{"formula": "ZnSiN2(11-20) slab", "sg": "R3m", "case": "9.2 Å thick", "xc": "SevenNet-l3i5 (machine-learned potential)", "specific surface energy [J m⁻²]": 1.03}
{"formula": "Mo", "case": "thin (110)-oriented layer, about 9 Å thick, with silver in place of the outermost molybdenum", "xc": "DFT (LDA)", "density of states within about 0.2 eV of the Fermi energy [states/eV per atom]": 0.601}
{"formula": "NbS2", "sg": "P6_3/mmc", "case": "two-dimensional (2D) nanosheet, 3 layers thick", "xc": "PBE+D3(BJ)", "density of states within about 0.2 eV of the Fermi energy [states/eV per atom]": 0.837}
{"formula": "ordered Hg0.4Zn0.6S0.8Se0.2", "sg": "Imm2", "xc": "PET-MAD-S 1.6 (machine-learned potential)", "remark": "without LO-TO splitting", "highest phonon wavenumber at q = 0 (without LO–TO splitting) [cm-1]": 299}
{"formula": "TiNbAl4", "sg": "Amm2", "case": "(010) surface, 7.8 Å film", "xc": "DFT-PBEsol", "work function [eV]": 4.31}
{"formula": "AgLaOS(100) slab", "sg": "P4/nmm", "case": "4.1 Å thick", "xc": "PBE+D3(BJ)", "electron affinity (EA) [eV]": 3.35}
{"formula": "ordered InP0.5As0.25Sb0.25", "sg": "Pm", "case": "neutral antisite phosphorus on the arsenic sublattice (P_As), 32-atom supercell, elemental reference states", "xc": "PET-OMat-S (machine-learned potential)", "formation energy [eV]": 0.05}
{"formula": "HfN(10-10) slab", "sg": "P6_3/mmc", "case": "5.4 Å thick", "xc": "DFT-PBEsol", "work function [eV]": 3.87, "lab value": "HfN (Fm-3m): work function = 3.7 eV"}
{"formula": "ordered Mg0.5Zn0.5SnO3", "sg": "R3", "xc": "PBE+D3(BJ)", "average electron effective mass [m_0]": 0.24}
{"formula": "ilmenite KSbO3(11-20) slab", "case": "11.0 Å thick", "xc": "DFT-PBE", "specific surface energy [J m⁻²]": 0.56}
{"formula": "GaIn2S3", "case": "two-dimensional (2D) nanosheet", "xc": "DFT (LDA)", "theoretical band gap E_g [eV]": 2.10}
{"formula": "CsKTl2O2", "sg": "P-1", "xc": "vdW-DF2", "heat of formation [eV/atom]": -1.24}
{"formula": "hcp Re", "xc": "r²SCAN+rVV10", "density of states within about 0.4 eV of the Fermi energy [states/eV per atom]": 0.785}
{"formula": "TiSi(010) slab", "sg": "Cmmm", "case": "6.3 Å thick", "xc": "AM05", "remark": "doubtful: it includes the strain energy of another functional's geometry", "specific surface energy [J m⁻²]": 1.42}
{"formula": "L12 Ir3Hf", "case": "yttrium-on-hafnium substitution (Y_Hf), substitution level 1/8", "xc": "PET-OMat-S (machine-learned potential)", "substitution energy E_sub [eV]": 1.63}
{"formula": "AlTa(10-10) slab", "sg": "R-3m", "case": "6.8 Å thick", "xc": "EAM (force field)", "specific surface energy [J m⁻²]": 1.42}
{"formula": "ordered ZnS0.5Se0.5", "sg": "P3m1", "case": "arsenic-on-selenium substitution (As_Se), +3% equibiaxial strain parallel to (0001), As doping level 11.1%", "xc": "DFT-PBEsol", "remark": "doubtful", "net magnetic moment of the simulation cell (spin only) [μ_B]": 0.497, "maximum local spin moment [μ_B]": 0.099}
{"formula": "InAgI4", "sg": "P2/m", "xc": "PBE+D3", "mean atomic volume [Å³/atom]": 36.2}
{"formula": "Sb2Se2S", "sg": "Pnma", "xc": "DFT (LDA)", "remark": "doubtful: it includes the strain energy of another functional's geometry", "ΔH_mix relative to Sb2Se3 (Pnma) and Sb2S3 (Pnma) [meV per atom]": 8.749}
{"formula": "MnS", "sg": "R-3m", "case": "selenium-on-sulfur substitution (Se_S), substitution level 1/14", "xc": "DFT-r2SCAN", "remark": "doubtful: it includes the strain energy of another functional's geometry", "substitution energy E_sub [eV]": 0.49}
{"formula": "ordered In0.5Al0.5N(010) slab", "sg": "Pna2_1", "case": "16.6 Å thick", "xc": "PBE+D3", "valence band maximum below the vacuum level [eV]": 5.61}
{"formula": "Al2Ga2GeO8(001) slab", "sg": "C2/m", "case": "7.6 Å thick", "xc": "DFT-PBEsol", "electron affinity (EA) [eV]": 5.44}
{"formula": "InScF6(10-10) slab", "sg": "R-3", "case": "8.1 Å thick", "xc": "DFT-PBE", "remark": "doubtful: it includes the strain energy of another functional's geometry", "specific surface energy [J m⁻²]": 0.86}
{"formula": "LuOBiS2", "sg": "P4/nmm", "case": "two-dimensional (2D) nanosheet, 1 ML", "xc": "r²SCAN+D3(BJ)", "reciprocal of the direction-averaged inverse hole effective mass [m_0]": 0.087}
{"formula": "PbSnSeTe(100) slab", "sg": "P4/nmm", "case": "4.4 Å thick", "xc": "DFT-HSE06", "theoretical band gap E_g [eV]": 1.61}
{"formula": "NiPtSi2(100) slab", "sg": "Pmn2_1", "case": "5.2 Å thick", "xc": "DFT-PBE", "density of states within about 0.2 eV of the Fermi energy [states/eV per atom]": 0.472}
{"formula": "FeTi2S4", "sg": "C2/m", "xc": "DFT-PBE", "mean atomic volume [Å³/atom]": 15.6}
{"formula": "ordered AlP0.5As0.25Sb0.25", "sg": "Pmm2", "case": "tellurium-on-arsenic substitution (Te_As), substitution level 1/4", "xc": "rSCAN", "theoretical largest E_g near the Fermi energy [eV]": 0.507, "theoretical E_gap (HOMO-LUMO) [eV]": 0.000}
{"formula": "TiCoGe", "sg": "P31m", "xc": "PET-OMat-S (machine-learned potential)", "heat of formation [eV/atom]": -0.60}
{"formula": "Mo2TiSi6", "sg": "C222", "case": "neutral missing titanium atom (V_Ti), periodic cell with 36 atoms", "xc": "DFT-PBE", "density of states within about 0.4 eV of the Fermi energy [states/eV per atom]": 0.304}
{"formula": "half-Heusler RuTaSb", "case": "tungsten-on-tantalum substitution (W_Ta), substitution level 1/8", "xc": "DFT-r2SCAN", "remark": "doubtful: it includes the strain energy of another functional's geometry", "substitution energy E_sub [eV]": 2.13}
{"formula": "ordered PdTe0.5Se1.5", "sg": "P2_1", "case": "neutral antisite palladium on the tellurium sublattice (Pd_Te), 24-atom supercell, elemental reference states", "xc": "DFT-PBEsol", "remark": "doubtful: it includes the strain energy of another functional's geometry", "formation energy [eV]": 1.83}